| Compound | Space group | System | Method | Remark | net magnetization [μ_B/atom] | observed |
|---|---|---|---|---|---|---|
| MoCo4Pt | F-43m | +1% biaxial strain in the (001) plane | r²SCAN | doubtful | 1.05 | - |
| tetramanganese nitride (Mn4N) | Pm-3m, cubic | - | MS1 | - | 1.99 | saturation moment per atom = 0.2 μB (0 K) |
| MnPd5Si | P4/mmm, tetragonal | (001) in-plane biaxial strain of +3.6%, no out-of-plane cell relaxation | TPSS | - | 0.61 | - |
| Mn2Mo2Cr3Ru | Pmmm, orthorhombic | - | LDA | - | 0.31 | - |